DFT results

Ba6As3Se [P2_1/c, no. 14]; HSE; calculated band gap Eg 0.00 eV
Ni2GeSe3 [Cc, no. 9]; r²SCAN; calculated band gap Eg 0.00 eV
CuMgMn3O8 [Cm, no. 8]; HSE; calculated band gap Eg 2.41 eV
Ag2MnCr2S6 [C2/m, no. 12]; HSE; calculated band gap Eg 1.14 eV